{"formula": "HfTi3", "case": "(0001) film, about 9 Å thick, with In for the outermost Hf", "xc": "PBEsol", "mean nearest-neighbour distance [Å]": 2.765, "thickness t measured between outermost atomic centres [Å]": 7.483, "minimum distance d_min from a substitution site to any atom in the rest of the slab [Å]": 3.007}
{"formula": "ordered CuIn0.5Al0.5O2(010)", "sg": "C2/m, monoclinic", "case": "slab thickness = 7.5 Å", "xc": "LDA", "mean nearest-neighbour distance [Å]": 1.845, "distance between the top and bottom atomic planes of the slab [Å]": 6.270, "closest atom–atom distance [Å]": 1.748}
{"formula": "GaAs", "sg": "R-3m", "case": "(0001) surface, 6.7 Å film", "xc": "r2SCAN", "mean nearest-neighbour distance [Å]": 2.371}
{"formula": "rock-salt SrTe(001)", "sg": "Fm-3m, cubic", "case": "slab thickness = 13.4 Å", "xc": "r2SCAN", "mean nearest-neighbour distance [Å]": 3.318, "distance between the top and bottom atomic planes of the slab [Å]": 10.19, "closest atom–atom distance [Å]": 3.282}
{"formula": "TaMo3S8", "case": "sheet", "xc": "PBEsol", "mean nearest-neighbour distance [Å]": 2.401, "thickness t measured between outermost atomic centres [Å]": 3.096, "lattice parameter a [Å]": 6.396, "average distance between Mo and its 6 nearest neighbours [Å]": 2.399, "average distance between Ta and its 6 nearest neighbours [Å]": 2.428}
{"formula": "Sn2CuAu(11-20)", "sg": "P-3m1, trigonal", "case": "slab thickness = 4.2 Å", "xc": "PBEsol", "mean nearest-neighbour distance [Å]": 2.603, "distance between the top and bottom atomic planes of the slab [Å]": 2.257, "closest atom–atom distance [Å]": 2.595}
{"formula": "MgGaAlO4(11-20)", "sg": "R3m, rhombohedral", "case": "slab thickness = 4.7 Å", "xc": "PBEsol", "mean nearest-neighbour distance [Å]": 1.828, "distance between the top and bottom atomic planes of the slab [Å]": 4.654, "closest atom–atom distance [Å]": 1.725}
{"formula": "orthorhombic TiNiSi", "sg": "Pnma", "case": "(010) surface, 5.5 Å film", "xc": "PBE", "mean nearest-neighbour distance [Å]": 2.382, "distance between the top and bottom atomic planes of the slab [Å]": 3.949, "closest atom–atom distance [Å]": 2.264}
{"formula": "Ga3Te2Se", "sg": "C2/m, monoclinic", "case": "2D sheet, 1-layer", "xc": "PBE+D3(BJ)", "mean nearest-neighbour distance [Å]": 2.525, "thickness t measured between outermost atomic centres [Å]": 5.503, "lattice parameter a [Å]": 3.996, "b lattice parameter [Å]": 23.14}
{"formula": "B19 MoIr", "sg": "Pmma", "case": "(110) surface, 7.1 Å film", "xc": "PBE", "mean nearest-neighbour distance [Å]": 2.594, "distance between the top and bottom atomic planes of the slab [Å]": 5.572, "closest atom–atom distance [Å]": 2.570}
{"formula": "FeB-type NiY(001)", "case": "slab thickness = 5.5 Å", "xc": "PBE", "mean nearest-neighbour distance [Å]": 2.566, "distance between the top and bottom atomic planes of the slab [Å]": 4.130, "closest atom–atom distance [Å]": 2.494}
{"formula": "rock-salt YSe(001)", "sg": "Fm-3m, cubic", "case": "slab thickness = 11.4 Å", "xc": "PBEsol", "mean nearest-neighbour distance [Å]": 2.845, "distance between the top and bottom atomic planes of the slab [Å]": 9.198, "closest atom–atom distance [Å]": 2.806}